Simulation summary

At the DFT-r2SCAN level, GeMgMn2O6 in R3 (in the unit cell of MgMn2SnO6) shows a largest local magnetic moment (spin contribution) of 4.410 Bohr magnetons.
At the DFT-HSE06 level, HfMo2TiO8 in P2/m shows a largest local magnetic moment (spin contribution) of 1.700 Bohr magnetons.